self-trapped holes (a peroxide at charge +2) in amorphous In-Ga oxide (In:Ga = 3:1), on atoms within a few Å of an O site at the top of the valence band, originally bonded to Ga at 2.03 Å, In at 2.08 Å, In at 2.08 Å / DD-PBE0 (remark: a learned potential made the glass; not checked against measurements, and a related check on crystals missed; one site in one model) / (2+/0) charge transition level below the CBM 1.50 eV / (2+/0) charge transition level above the VBM 1.49 eV
ZrO2(-111) (monoclinic, hydroxylated, bridging OH at 4.5 nm⁻²), surface O atom (bonded to 3 Zr, and to Si of the adsorbate; 0.7 Å below the adsorbate-free surface's top heavy atom) beside reacted SiH2Cl2 (split into SiH2 (on O) and 2 × Cl (on Zr)), θ = 0.75 nm⁻² / r²SCAN ΔSCF on r²SCAN+rVV10 geometries (remark: its lab check passed, but had no case like this; other products may be lower) / O 1s BE (vs. E_vac of the adsorbate-free surface, one-point calibration to experiment) 535.69 eV / O 1s relative binding energy (substrate line set to zero) 1.02 eV / initial-state contribution to the O 1s core-level shift relative to the substrate peak 0.48 eV / final-state component of the O 1s CLS (referenced to the substrate line) 0.54 eV
β-Si3N4(0001) with 6.0 OH and 6.0 NH per nm², reaction O-[C4H12NSi]* + Ru(EtCp)2 → O-Ru(EtCp)* + [C4H12NSi]EtCp (Ru(EtCp)2 = bis(ethylcyclopentadienyl)ruthenium) at a full inhibitor layer of bis(dimethylamino)dimethylsilane (bound by SiMe2(NMe2)2 + H* → SiC4H12N* + C2H7N; 2.0 per nm²), less one molecule per cell,, 1.50 nm² cell, gas at 10 Pa / transition-state theory on r²SCAN+rVV10 (remark: not checked against measurements; from a constrained structure, not a true saddle; the slab has a lower form; with estimated vibrations) / log10 of the forward prefactor in s⁻¹ at 250 °C, with the adsorbed state as the initial state 13.2 / log10 of the first-order rate constant for reaction of the adsorbed species, in s⁻¹, at 250 °C -46.5
zinc-blende phase of Al0.75Sc0.25N in which hafnium substitutes for 8.33% of the cations and carbon for 8.33% of the anions, stress-free, Al32Sc12Hf4C4N44 SQS supercell, one configuration / r²SCAN+rVV10 (remark: not checked against measurements) / a 4.552 Å
fourth transition state in the aqueous cleavage of the Ge-Ge bond of GeHF2-GeH3 (a cluster model of germanium) by F⁻, 3 further explicit waters, etchant at 1 mol/L, associative path; at this point: H transfer / ωB97M-V/SMD//B3LYP-D4 / IAO-derived charge of the germanium center 1.61 e / intrinsic atomic orbital (IAO) charge of the departing germanium -0.15 e
amorphous In-Ga-Zn oxide (In:Ga:Zn = 1:1:2), O atom (bonded to 1 Ga and 2 Zn; 3.14 Å from the defect) at interstitial H (charge +1; as a hydroxyl; nearest metals Zn at 2.5 Å, Zn at 2.6 Å, Zn at 2.6 Å, Zn at 2.9 Å and Zn at 3.0 Å) / DFT-r2SCAN (remark: such values missed their lab check; a learned potential made the glass; includes a lasting rearrangement of the glass) / ¹⁷O quadrupole coupling constant (C_Q) 4.63 MHz / electric-field-gradient (EFG) asymmetry η 0.75
molybdenum nitride (MoN) [Pnma, No. 62], Ag impurity, chemical potentials bounded by the elemental phases or spontaneous vacancy formation, competing compounds not considered / optB86b-vdW on r²SCAN geometries (remark: the same calculation in r2SCAN missed its lab check; the perfect host can distort, which makes this less sure; this route is in doubt) / equilibrium activation energy Q for diffusion via Mo vacancies in the Mo-rich limit, measured from its lowest-energy site 3.65 eV / activation energy for Mo-vacancy-mediated diffusion at equilibrium under N-rich conditions, referenced to the most stable site 2.58 eV
the gas-phase reaction BH2(NHtBu) → BH + tBuNH2 / transition-state theory on r²SCAN-D4//PBE0-D3(BJ) (remark: not checked against measurements; the saddle lies below the separated products; the program warned about an electronic state) / decadic logarithm of k∞ in s⁻¹ at a temperature of 200 °C -39.5 / decadic logarithm of k∞ in s⁻¹ at a temperature of 300 °C -29.5 / decadic logarithm of k∞ in s⁻¹ at a temperature of 400 °C -22.4
thermal ALD process for NbSi2 with NbI5 as the first precursor and SiH3CH3 as the second reactant on Si-terminated NbSi2(10-12), doses: 10 Pa for 2 s then 100 Pa for 10 s, with 5 s purges / a mean-field microkinetic model on rev-vdW-DF2 (worse than guessing on published processes) (remark: this model missed its lab check; some by-products' volatility is assumed; saturation is unsure, as dense layers rebuild the surface; etching, with solid C favoured; that may be false, as this functional puts deposition too far uphill; the amount may depend on the film's assumed reach) / net Nb atom uptake per ALD cycle at 400 °C -5.0 atoms/nm² / net Si atom uptake per ALD cycle at 400 °C -10 atoms/nm²
*SiBr2N(CH3)2 → *SiBrN(CH3)2 + *Br on t-WSi2(112) (tetragonal phase, Si-terminated) / harmonic transition-state theory on RPBE//rev-vdW-DF2 / log10 of the forward rate coefficient in s⁻¹ at 200 °C 11.7 / log10 of the forward rate coefficient in s⁻¹ at 300 °C 11.9 / log10 of the forward rate coefficient in s⁻¹ at 400 °C 12.0 / log10 of the reverse reaction rate per site in s⁻¹ at unit coverages and 300 °C 7.8
CH2NH2(a) → CH2(a) + NH2(a) on the ruthenium (10-11) surface / optB88-vdW//rev-vdW-DF2 (remark: not checked against measurements) / surface reaction energy ΔE, each adsorbate in its own cell -0.68 eV
wurtzite AlN [P63mc], Sc on Al's site next to a vacancy of Al, in the lowest form on its migration path / DFT-PBEsol (remark: a rival form or path lies close; not checked against measurements) / Ω_rel for q = -3 with EF at the valence-band maximum 10.9 Å3 / relaxation volume ΔV_rel of the -3 charge state, Fermi energy at the conduction band edge -8.9 Å3
transition state of the gas-phase ligand exchange Pt(MeCp)(CH3)3 + AlH(CH3)2 → PtH(MeCp)(CH3)2 + Al(CH3)3, step 2 of 2 along the singlet reaction coordinate / ωB97X-D3(BJ) / d(Pt–C) for the bond broken by the reaction 2.86 Å / Pt-C MBO (bond broken on reaction) 0.14 / d(Al–H) for the bond broken by the reaction 2.01 Å / Al-H MBO (bond broken on reaction) 0.17 / distance between the Pt and H atoms that become bonded in the reaction 1.56 Å / MBO of the Pt–H bond that forms in the reaction 0.68
cubic Sc2O3 [Ia-3], vacancy of O next to a vacancy of O, in its lowest form at each charge / DFT-r2SCAN (remark: the supercell may bias an open shell's anisotropy; not checked against measurements) / lowest principal value of the elastic dipole tensor for q = +1, EF = E_VBM (positive = expansive) -1.8 eV / intermediate principal double-force moment of the defect (elastic dipole, positive = expansive), charge +1, Fermi level at the top of the valence band 1.4 eV / P_max(q = +1, EF = E_VBM), largest eigenvalue of the elastic dipole tensor (positive = expansion) 3.5 eV
Ru(CO)4 adsorbed on Ru/Si-terminated CsCl-type RuSi(110) / RPBE//rev-vdW-DF2 (remark: the same calculation in rev-vdW-DF2 missed its lab check on binding energies) / ΔG_ads (harmonic approximation, 200 °C, 10 Pa) -0.44 eV / ΔG_ads (harmonic approximation, 300 °C, 10 Pa) -0.15 eV / ΔG_ads (harmonic approximation, 400 °C, 10 Pa) 0.13 eV
EtSH adsorbed on α-cristobalite SiO2(101) with 4.9 F per nm², molecular adsorbate, areal density 0.61 nm⁻² / r²SCAN+rVV10 / surface deformation energy 0.02 eV / adsorbate distortion energy 0.00 eV / interaction energy between the distorted adsorbate and distorted surface -0.40 eV / dispersion component of the adsorption energy from the nonlocal correlation functional -0.21 eV
gas-phase dissociative electron attachment e⁻ + AlCl2(OiPr) → AlCl2⁻ + OiPr / r²SCAN-D4//ωB97X-D3(BJ) (remark: not checked against measurements) / thermodynamic threshold energy at 0 K 2.54 eV
gaseous MoI5, name: molybdenum pentaiodide / B2GP-PLYP-D3(BJ)//ωB97X-D3(BJ) (remark: not checked against measurements; a ground state's spin is unsure) / IP_ad (cation rearranges during geometry optimization) 7.95 eV
rock-salt ScAs / r²SCAN + Boltzmann transport with electron-phonon scattering (remark: this method missed its lab check on Hall coefficients for a constant mean free path; may not be converged) / ordinary RH at 295 K (low-field limit, negative if electron-like) 0.631 ×10⁻¹⁰ m³/C / phonon-limited Hall mobility μH at 295 K 3.5 cm² V⁻¹ s⁻¹
Sr + Sn system (two neutral atoms in free space), lowest-energy electronic solution found / scalar-relativistic r²SCAN / energy of the HOMO with the atoms 0.7 Å apart -3.10 eV / energy of the HOMO with the atoms 0.8 Å apart -3.84 eV / energy of the HOMO with the atoms 0.9 Å apart -3.86 eV / energy of the HOMO with the atoms 1 Å apart -3.87 eV / energy of the HOMO with the atoms 1.1 Å apart -3.84 eV / energy of the HOMO with the atoms 1.2 Å apart -3.77 eV
amorphous In-Ga-Zn oxide (In:Ga:Zn = 4:2:3), O atom (bonded to 2 In and 2 Zn; 3.25 Å from the defect) at interstitial H (charge -1; as H on metal; nearest metals Zn at 1.6 Å, In at 1.9 Å, In at 2.4 Å, In at 3.1 Å and In at 3.2 Å) / LAK on r²SCAN geometries (remark: such values missed their lab check; a learned potential made the glass; usually not the lowest form at this charge; includes a lasting rearrangement of the glass) / ¹⁷O quadrupole coupling constant (C_Q) 2.76 MHz
a-InGaZnO4, H atom (neighbours Ga at 1.77 Å (which has 3 O), In at 1.84 Å (5 O), In at 2.44 Å (5 O); nearest O at 2.32 and 2.41 Å) at an O vacancy holding one H (charge 0; as H on metal; the missing O was bonded to 3 In and 1 Ga; nearest metals Ga at 1.7 Å, In at 2.0 Å, In at 2.3 Å, In at 2.5 Å and Ga at 3.4 Å) / LAK on r²SCAN geometries (remark: not checked against measurements; a learned potential made the glass; this form is never the stable one in HSE06) / ¹H isotropic hyperfine coupling constant 6 MHz / ¹H hyperfine coupling tensor principal component (smallest in magnitude) 4.2 MHz / principal value of A(¹H) with the second-largest magnitude 4.8 MHz / ¹H A-tensor principal value (largest by absolute value) 8.9 MHz
Ga-site Al with added H close to the a-Al2O3/a-InGa3Zn2O8 interface, depth in a-InGa3Zn2O8 = 2.1 Å, relative to interface 1 / DFT-r2SCAN (remark: one site in one model; shallow levels aren't counted) / only stable charge state within the gap of amorphous InGa3Zn2O8 1 e
O interstitial in an amorphous In-Zn mixed oxide (In:Zn = 1:1 by moles of metal) / HSE06 (relaxed in HSE06) (remark: a learned potential made the glass; not checked against measurements, and a related check on crystals missed; the sites that gave a value needn't be typical) / site-to-site standard deviation of the 0/-1 thermodynamic transition level 0.19 eV / SD over sites of the (0/-1) CTL above the VBM 0.23 eV
gaseous PbOF⁺, singlet, cation of: fluorooxolead / ωB97M-V//ωB97X-D3(BJ) (remark: a ground state's spin is unsure) / ΔE_elec(triplet − singlet) 0.05 eV
Cl in place of one Ni atom in the top plane of the ferromagnetic Ni(111) surface, Cl moves off-site on relaxation / rev-vdW-DF2 (remark: metastable, as the impurity lies lower away from the site) / height of Cl relative to the top atomic plane of the clean surface 1.72 Å / Cl off-centering distance 2.27 Å / closest chlorine–nickel contact distance 2.20 Å / q_Bader(Cl) -0.45 e / change in the slab's magnetic moment -0.5 μB / max. host atom displacement 0.06 Å
TiN(100) (clean surface), Ga atom (bonded to 3 C, and to N of the surface) of intact adsorbed GaMe3, θ = 0.86 nm⁻² / PBEsol ΔSCF on r²SCAN+rVV10 geometries (remark: not checked against measurements; the hole is probably overscreened in this small cell) / core-level Ga 2p3/2 binding-energy shift (relative to Ga bonded to 3 C in gaseous GaMe3, after adding the adsorbate-free surface's work function) -2.94 eV
bare Cu(111), surface Cu atom (bonded to 9 Cu, and to Al of the adsorbate; level with the adsorbate-free surface's top heavy atom; one of 2 alike) beside intact adsorbed AlMe2Cl, coverage 1.14 per nm² / r²SCAN+rVV10 / min. Cu-Cu bond distance 2.50 Å / maximum bond distance r_max(Cu–Cu) 2.54 Å / distance from surface Cu to the bonded Al atom of the adsorbate 2.64 Å
lone molybdenum adatom on suspended monolayer 1H-WS2 with one W vacancy and its entire first S coordination shell of six atoms also vacant / RPBE on r²SCAN+rVV10 geometries (remark: the same calculation in r2SCAN+rVV10 missed its lab check; the empty opening is metastable) / binding strength at the deepest site, measured from the isolated atom (positive if bound) 6.75 eV / relative energy of the permeation transition state (reference: isolated atom) -6.33 eV / ΔE at the most stable site, relative to an adatom on the defect-free sheet -6.43 eV / saddle-point energy for permeation through the sheet, relative to an adatom on the pristine sheet -6.02 eV
gaseous BMe(NMe2), name: (dimethylamido)(methyl)boron / ωB97X-D3(BJ) / zero-point vibrational energy 3.343 eV
V_O + N near the interface of a-SiO2 on a-InGaZnO4 (model 2), depth in a-SiO2 = 0.5 Å, relative to interface 2 / DFT-HSE06 (remark: one site in one model; includes a wider rearrangement of the stack; not checked against measurements) / ΔE_pass relative to N2 molecules, EF at mid-gap of a-InGaZnO4 (negative = exothermic) 1.32 eV / passivation reaction energy with NH3 as source and 3/2 H2 as by-product, EF at mid-gap of amorphous InGaZnO4 (negative if exothermic) 2.43 eV
pyridine adsorbed on bare Cu2O(111), coverage 0.81 per nm², intact / r²SCAN+rVV10 / adsorbate binding energy Eb (more negative = stronger binding) -1.82 eV